DFT (PBE) predicts that intermetallic WMo₂Ni₂ (space group #12) has an average volume per atom of 13.9 Å^3/atom.

PBE+D3 gives Bi2Sb2S3TeSe2 (space group Pm) an average volume per atom of 27.6 Å^3/atom.